| formula | space group | case | method | remark | result | experiment |
|---|---|---|---|---|---|---|
| monoclinic Al₂InN₆Sc₃ | C2/m | neutral Al vacancy, 36-atom supercell, referenced to the pure elements | PBEsol | - | formation energy 7.58 eV | - |
| CsCdN3O6 | R3 | neutral N vacancy, 33-atom cell | HSE06 | - | theoretical largest Eg near the Fermi energy 2.951 eV; theoretical E_LUMO − E_HOMO 2.951 eV; total magnetization of the cell 1 Bohr magnetons; largest atomic spin magnetic moment 0.368 Bohr magnetons | - |
| InGaB2N4 | I-42m | neutral N vacancy, 32-atom cell | r2SCAN | - | largest host-atom relaxation distance 0.454 Å | - |
| LaCo4Al | P-6m2 | Zn substituting for Al, 1 in 6 | PET-OMat-S (machine-learned potential) | - | substitutional energy 0.55 eV | - |
| monoclinic Al₈Hf₃Sc | Cm | Cd replacing Al (site 2 of 4), site fraction 1/24 | r2SCAN+SOC | - | average DOS within approximately ±0.4 eV of the Fermi level 0.344 states/eV per atom | - |
| monoclinic Ca₄O₅Sr | C2/m | - | HSE06 | - | a-axis lattice constant 11.43 Å; cell length b 3.442 Å; unit-cell parameter c 8.453 Å | - |
| orthorhombic Al₂Pd₅Y | Fmmm | Ga replacing Al, site fraction 1/8 | PBEsol | doubtful | average DOS within approximately ±0.4 eV of the Fermi level 0.262 states/eV per atom | - |
| 9R lithium | R-3m | (0001) facet, 7.4-Å-thick slab | HSE06 | - | average DOS within approximately ±0.2 eV of the Fermi level 0.442 states/eV per atom | - |
| Rh2Ni | P-3m1 | (10-10) surface, 4.6 Å film | PBEsol | - | workfunction 5.12 eV | - |
| Cs2ReFBr5 | I4mm | - | r2SCAN+D3(BJ) | not the ground state | magnetic moment 0.33 μB per atom | - |
| monoclinic Au₃Sn₄ | C2/m | (100) facet, 3.8-Å-thick slab | HSE06 | - | average DOS within approximately ±0.2 eV of the Fermi level 0.544 states/eV per atom | - |
| MoPd2 | I4/mmm | - | HSE06 | - | average DOS within approximately ±0.4 eV of the Fermi level 0.571 states/eV per atom | - |
| tetragonal Ga₃LaRh | I4mm | - | PBEsol | - | volume 19.3 Å^3/atom | - |
| Pt₂S₃Se | - | Cl replacing S (site 3 of 3) in a sheet, site fraction 1/18 | r2SCAN+D3(BJ) | doubtful | workfunction 5.00 eV | - |
| Ni2Si | P4/nmm | - | r2SCAN+rVV10 | - | theoretical band gap Eg 0.00 eV | Ni2Si (Pnma): band gap = 0 eV (metallic, no gap) |
| CaPd4Bi2 | P42/mnm | (100) surface, 4.0 Å film | WC | doubtful: it includes the strain energy of another functional's geometry | surface energy σ 1.14 J m⁻² | - |
| WP2 | C2/m | V substituting for W, 8.33% V | rMS-RPBEl | - | average DOS within approximately ±0.4 eV of the Fermi level 0.331 states/eV per atom | - |
| Co₂CrGe Heusler alloy | - | (110) facet, 4.0-Å-thick slab | LDA+SOC | - | magnetic moment 0.53 μB per atom | - |
| tetragonal Be₄B (tetraberyllium boride) | P4/nmm | neutral B vacancy, 40 atoms per supercell | LDA | - | average DOS within approximately ±0.4 eV of the Fermi level 0.128 states/eV per atom | - |
| Pt2Cu | Cmcm | (100) surface, 7.5 Å film | MEAM (force field) | - | surface energy σ 1.97 J m⁻² | - |
| triclinic O₆Sr₂TaZr | P-1 | neutral O vacancy (site 1 of 3), 30 atoms per supercell | MS-B86bl | - | average DOS within approximately ±0.4 eV of the Fermi level 0.270 states/eV per atom | - |
| monoclinic Ge₅Mo₃Si | C2 | - | MACE-MPA-0 (machine-learned potential) | - | transverse elastic wave velocity in the polycrystal 3.658 km s⁻¹; elastic-constant Debye temperature TD 489.3 K | - |
| ZrRuIrAl | F-43m | (110) surface, 8.8 Å film | r2SCAN | - | surface energy σ 2.39 J m⁻² | - |
| ZnTe | P6422 | (11-20) surface, 9.2 Å film | HSE06 | - | mean NN distance 2.625 Å; z_max − z_min of the slab's atomic positions 9.024 Å; min. internuclear distance 2.517 Å | - |
| Cs3FeBr5 | I4/mcm | Te substituting for Br (next to 1 Fe), 1 in 20 | r2SCAN+rVV10 | - | substitutional energy 2.05 eV | - |
| tetragonal FePt₂Ti | P4/mmm | neutral Fe vacancy, 32 atoms per supercell | PBEsol+DMFT | - | largest persistent d-electron local moment in the paramagnet 2.065 Bohr magnetons; maximum equal-time d-shell moment 2.467 Bohr magnetons | - |
| rhombohedral GaNZr₂ | R3m | (11-20) facet, 8.1-Å-thick slab | HISS | - | theoretical band gap Eg 0.00 eV | - |
| Au4GaSnSb2 | I4/mmm | neutral Ga vacancy, 32-atom cell, from the pure elements | SevenNet-0 (machine-learned potential) | - | formation energy 0.30 eV | - |
| monoclinic NiPd | C2/m | (001) facet, 8.6-Å-thick slab | PBEsol | - | average DOS within approximately ±0.2 eV of the Fermi level 1.504 states/eV per atom; spin polarisation of the electronic states near the Fermi level -75.16 %; largest atomic spin magnetic moment 0.812 Bohr magnetons | - |
| trigonal C₂Hf₃N₄Zr₃ | P3m1 | - | r2SCAN | - | a-axis lattice constant 3.253 Å; unit-cell parameter c 15.93 Å | - |
| ScInS3 | Cc | Sb substituting for S (next to 2 In and 1 Sc), 1 in 18 | GAM | doubtful: it includes the strain energy of another functional's geometry | substitutional energy 2.02 eV | - |
| tetragonal FeZn | P4/mmm | (110) facet, 5.4-Å-thick slab | r2SCAN | - | surface energy σ 1.85 J m⁻² | - |